{"formula": "tetragonal CuZnAl4", "sg": "I422, no. 97", "xc": "PBE+D3(BJ)", "electronic density of states near the Fermi level (within about 0.2 eV) [states/eV per atom]": 0.277}
{"formula": "orthorhombic CoNiGeSi(010)", "sg": "Pmn2_1, no. 31", "case": "film 15.8 angstroms in thickness", "xc": "PBEsol", "electronic density of states near the Fermi level (within about 0.2 eV) [states/eV per atom]": 0.647}